r²SCAN+rVV10 predicts that KTl2CaCl5 in No. 36 has an average Bader volume of K of 21.0 Å3, an average Bader volume of Tl of 32.3 Å3, an average Bader volume of Ca of 13.3 Å3 and an average Bader volume of Cl of 33.9 Å3.

r²SCAN+U gives Rb3Ba2UO6 in No. 12 an average Bader volume of Rb of 26.2 Å3, an average Bader volume of Ba of 25.0 Å3, an average Bader volume of U of 15.9 Å3 and an average Bader volume of O of 16.8 Å3.

r²SCAN+rVV10 gives K2BaI4 in No. 12 an average Bader volume of K of 23.4 Å3, an average Bader volume of Ba of 29.7 Å3 and an average Bader volume of I of 61.1 Å3.

r2SCAN meta-GGA predicts that AgZnGa3 in No. 63 has an average Bader volume of Ag of 19.7 Å3, an average Bader volume of Zn of 15.7 Å3 and an average Bader volume of Ga of 17.7 Å3.

r2SCAN meta-GGA predicts that Y3AuAl3Ge2 in No. 189 has an average Bader volume of Y of 16.0 Å3, an average Bader volume of Au of 33.5 Å3, an average Bader volume of Al of 13.6 Å3 and an average Bader volume of Ge of 30.1 Å3.

r²SCAN+rVV10 predicts that bayerite alumina trihydrate has an average Bader volume of Al of 3.2 Å3, an average Bader volume of O of 13.7 Å3 and an average Bader volume of H of 1.8 Å3.

r2SCAN meta-GGA gives Y3ZnAl3Sn2 in No. 189 an average Bader volume of Y of 16.9 Å3, an average Bader volume of Zn of 22.3 Å3, an average Bader volume of Al of 18.5 Å3 and an average Bader volume of Sn of 35.4 Å3.

r2SCAN meta-GGA predicts that FeNi5Pd12 in No. 65 has an average Bader volume of Fe of 10.1 Å3, an average Bader volume of Ni of 10.7 Å3 and an average Bader volume of Pd of 15.3 Å3.

r2SCAN meta-GGA gives MgPt5Ga in P4/mmm an average Bader volume of Mg of 4.9 Å3, an average Bader volume of Pt of 19.2 Å3 and an average Bader volume of Ga of 10.3 Å3.

r²SCAN+rVV10 gives ZnIn2Te2Se2 in No. 1 an average Bader volume of Zn of 16.0 Å3, an average Bader volume of In of 22.6 Å3, an average Bader volume of Te of 40.7 Å3 and an average Bader volume of Se of 34.1 Å3.

r2SCAN meta-GGA predicts that Ti3CSe in No. 63 has an average Bader volume of Ti of 10.9 Å3, an average Bader volume of C of 13.8 Å3 and an average Bader volume of Se of 22.6 Å3.

r2SCAN meta-GGA predicts that NaGd3Ti2Sb2O14 in No. 12 has an average Bader volume of Na of 8.0 Å3, an average Bader volume of Gd of 14.4 Å3, an average Bader volume of Ti of 6.8 Å3, an average Bader volume of Sb of 8.8 Å3 and an average Bader volume of O of 13.5 Å3.